Computed values

wurtzite-type ZnO with beryllium substituted on 8.33% of the cation sites, (0001) film at -2% biaxial strain, one quasi-random Zn44Be4O48 cell | r²SCAN+rVV10 | Bader charge of Zn (average) 1.29 e | Bader charge of Be (average) 1.76 e | Bader charge of O (average) -1.33 e